Simulation summary

According to r2SCAN, Y2SiP (Cmcm) has an E_form of -1.37 eV atom⁻¹.

According to r2SCAN, Cu3S2Te2 (C2/m, #12) has an E_form of -0.13 eV atom⁻¹.

At the r2SCAN level, Cu15Ni (P-6m2, #187) shows an E_form of 0.02 eV atom⁻¹.

At the r2SCAN+rVV10 level, C14H14F3NO2 (P-1) shows an E_form of -0.36 eV atom⁻¹.

At the r2SCAN+U level, B4Mn3O12Y (R3, #146) shows an E_form of -2.60 eV atom⁻¹.

According to r2SCAN, Ag5Zr (C2/m, #12) has an E_form of 0.02 eV atom⁻¹.

At the r2SCAN level, ordered Cs0.5Li0.5ZnH3 (C2/c, #15) shows an E_form of -0.21 eV atom⁻¹.

According to r2SCAN, Ga2Sc (P6/mmm, #191) has an E_form of -0.61 eV atom⁻¹.

At the r2SCAN+U+rVV10 level, Br8K3MnTl3 (R-3m, #166) shows an E_form of -1.39 eV atom⁻¹.

At the r2SCAN+U level, Li2MnWO6 (R3) shows an E_form of -2.16 eV atom⁻¹.

At the r2SCAN+rVV10 level, C15H12BrFN2O4 (P1, #1) shows an E_form of -0.12 eV atom⁻¹.

According to r2SCAN, Mg2ScNbN4 (P2/m) has an E_form of -1.44 eV atom⁻¹.

At the r2SCAN+rVV10 level, C8H8K2O8Zn (C2/c, #15) shows an E_form of -0.95 eV atom⁻¹.

According to r2SCAN+rVV10, GaLa3Te6 (Cmc2_1, #36) has an E_form of -1.47 eV atom⁻¹.

According to r2SCAN, Ca3Zn3Al (C2/m) has an E_form of -0.29 eV atom⁻¹.

At the r2SCAN+U level, Ca2CuF8Sr (P-1, #2) shows an E_form of -3.62 eV atom⁻¹.

According to r2SCAN+rVV10, NaLaS2 (R-3m) has an E_form of -2.13 eV atom⁻¹.

At the r2SCAN level, ScTaP (Pnma) shows an E_form of -1.08 eV atom⁻¹.

At the r2SCAN+rVV10 level, AuLa3Se7Sn (P6_3, #173) shows an E_form of -1.63 eV atom⁻¹.

According to r2SCAN, GeMn2SiY (I4mm, #107) has an E_form of -0.60 eV atom⁻¹.

According to r2SCAN, IrLiMnO6 (C2, #5) has an E_form of -1.27 eV atom⁻¹.

According to r2SCAN+rVV10, KRaVS4 (P21/m) has an E_form of -1.58 eV atom⁻¹.

According to r2SCAN, GdN7RaSi4 (P6_3mc, #186) has an E_form of -1.39 eV atom⁻¹.

According to r2SCAN+U, Cl6LiScV (P-31c, #163) has an E_form of -2.06 eV atom⁻¹.

At the r2SCAN level, F4LiTl3 (Pmn2_1, #31) shows an E_form of -2.16 eV atom⁻¹.

According to r2SCAN, Na2NpRh2S6 (C2/m, #12) has an E_form of -1.22 eV atom⁻¹.

According to r2SCAN, InSn4Sr (Immm, #71) has an E_form of -0.27 eV atom⁻¹.

According to r2SCAN, Mg3Rh (P6_3/mmc, #194) has an E_form of -0.32 eV atom⁻¹.

According to r2SCAN+rVV10, Bi2La (Cmmm, #65) has an E_form of -0.86 eV atom⁻¹.

According to r2SCAN, HHoS (P-6m2, #187) has an E_form of -1.80 eV atom⁻¹.

According to r2SCAN, MgRhPdGa (F-43m) has an E_form of -0.72 eV atom⁻¹.

According to r2SCAN+U, Na5MoO5 (C2/m) has an E_form of -1.81 eV atom⁻¹.